DFT results

Calculations on a substitutional chlorine impurity at the selenium site (Cl_{Se}) (3-fold site) in γ-Sr2GeSe4 (on 1 of 16 sublattice sites) with vdW-DF2 (remark: doubtful: it includes the strain energy of another functional's geometry) yield a substitution energy of -1.03 eV.
With MACE-MPA-0 (machine-learned potential), we obtain for a substitutional silicon impurity at the gallium site (Si_{Ga}) in Ta10Ga6C [P-31m] (on 1 of 12 sublattice sites) a substitution energy of -0.73 eV.
With MACE-MPA-0 (machine-learned potential), we obtain for a substitutional arsenic impurity at the oxygen site (As_{O}) in cubic ReO3 (on 1 of 24 sublattice sites) a substitution energy of 5.18 eV.
With r2SCAN+D3(BJ)-ATM, we obtain for a substitutional sodium impurity at the lithium site (Na_{Li}) in Cs2LiPO4 [Cmc21] (on 1 of 4 sublattice sites) (remark: doubtful: it includes the strain energy of another functional's geometry) a substitution energy of 0.86 eV.
Calculations on a substitutional cadmium impurity at the zinc site (Cd_{Zn}) in Ir3ZnGa2 [P4/mmm] (on 1 of 4 sublattice sites) with PET-OMat-S (machine-learned potential) yield a substitution energy of 1.10 eV.
With r2SCAN meta-GGA, we obtain for a substitutional aluminum impurity at the cobalt site (Al_{Co}) in CaCoGa4 [P21/m] (on 1 of 4 sublattice sites) a substitution energy of 0.39 eV.
With HSE06 hybrid DFT, we obtain for a substitutional calcium impurity at the barium site (Ca_{Ba}) in Ba2ZnSn [Fm-3m] (on 1 of 16 sublattice sites) (remark: doubtful: it includes the strain energy of another functional's geometry) a substitution energy of 0.20 eV.
Calculations on a substitutional phosphorus impurity at the tellurium site (P_{Te}) in AgAlTe2 [I-42d] (on 1 of 16 sublattice sites) with AM05 (remark: doubtful: it includes the strain energy of another functional's geometry) yield a substitution energy of 0.93 eV.